Computed values

orthorhombic InGaAl2P4 (space group P222, No. 16)
functional: HSE06
density of states within about 0.2 eV of the Fermi level: 0.277 states/eV per atom

rhombohedral In4AuSb5 (space group R-3m, No. 166)
functional: PET-MAD-S 1.6 (machine-learned potential)
volume: 27.3 Å³/atom